Q: What does r2SCAN give for a neutral vacant Sc site (Va_Sc) in tetragonal Sc2HfGa5 in No. 107 (64-atom supercell)?
A: The mean density of states in a window of roughly ±0.4 eV centred on E_F is 0.433 states/eV per atom.